DFT results

polar orthorhombic hafnium dioxide in #29, carbon on the oxygen site paired with carbon on the oxygen site, charge -1, spin 1/2, on the O site with 4 Hf at a mean 2.18 Å and the O site with 4 Hf at a mean 2.18 Å, about C1 symmetry, nucleus: Hf with 6 O at 2.03 to 2.86 Å and 2 C at 2.16 to 2.19 Å, 2.19 Å from the atom with the most spin / PBEsol on HSE06 geometries (remark: hardly checked against measurements for such a metal; the electron may be partly the host's own; the orbital term is left out, and may be large; the isotropic part lacks core polarization) / Hf-177 isotropic HFCC -11.6 MHz / axial part (A∥ − A_iso)/2 of the ¹⁷⁷Hf hyperfine tensor -0.67 MHz